DFT results

Formula & Space group & Theory & Calculated excess of the least direct gap over the band gap by DD-RSH-CAM [eV] \\
\hline
monoclinic Na4MgGe2Se6 & C2 & DD-RSH-CAM with spin-orbit coupling & 0.10 \\
orthorhombic Hg2GeO4 & Fddd & DD-RSH-CAM with spin-orbit coupling & 0.25 \\
4H-PbI2 & - & DD-RSH-CAM with spin-orbit coupling & 0.00 \\
LiMgH3 & R3c & DD-RSH-CAM & 0.32 \\
tetragonal Zn6S5 (zinc sulfide) & I-4m2 & DD-RSH-CAM with spin-orbit coupling & 0.11 \\
monoclinic CsSiBr3 & P21/m & DD-RSH-CAM with spin-orbit coupling & 0.04 \\
rhombohedral KB3Cl3 & R-3 & DD-RSH-CAM & 0.15 \\
K2NiF4-type Cs2CdCl4 & - & DD-RSH-CAM with spin-orbit coupling & 0.38 \\
triclinic Na2SiTeO6 & P-1 & DD-RSH-CAM with spin-orbit coupling & 0.08 \\
rhombohedral NaMgCl3 (sodium magnesium chloride) & R-3 & DD-RSH-CAM & 0.00 \\
tetragonal K2MgCl4 (potassium magnesium chloride) & I4/mmm & DD-RSH-CAM & 0.26 \\
tetragonal CdZnSe2 (cadmium zinc selenide) & P-4m2 & DD-RSH-CAM with spin-orbit coupling & 0.00 \\
Ag2BrCl & R-3m & DD-RSH-CAM with spin-orbit coupling & 0.00 \\
Na2MgCl4 & Pbam & DD-RSH-CAM & 0.01 \\
trigonal LiMgI3 (lithium magnesium iodide) & P-31m & DD-RSH-CAM with spin-orbit coupling & 0.00 \\
orthorhombic AgBiSCl2 & Cmcm & DD-RSH-CAM with spin-orbit coupling & 0.00 \\